First-principles data

Within ωB97X-D3(BJ), the transition state of the gas-phase ligand exchange MoH(O)2Br + SiH4 → MoH2(O)2 + SiH3Br (singlet path) is found to have a r(Si–Br) for the bond being formed of 2.51 angstrom and a MBO of the forming Si–Br bond of 0.61.